Computed values

AlGaN2 (space group P3m1), (11-20) surface, 6.3 Å film | HSE06@PBE | calculated band gap 3.41 eV
orthorhombic iron disulfide | hybrid DFT (HSE06) | calculated band gap 2.11 eV